Q: What does r²SCAN+rVV10 give for a substitutional Ru impurity at the Sn site in stannite Cu2HgSnSe4 (I-42m, no. 121) (on 1 of 5 sublattice sites)?
A: The net spin moment of the cell is 0.000 μB and the largest spin moment on one atom is 0.000 μB.

Task: estimate the optB86b-vdW result for the RuCoNi2(11-20) surface (R-3m, no. 166) (7.6 Å thick film) (remark: doubtful: it includes the strain energy of another functional's geometry).
Answer: surface energy 2.7 J/m2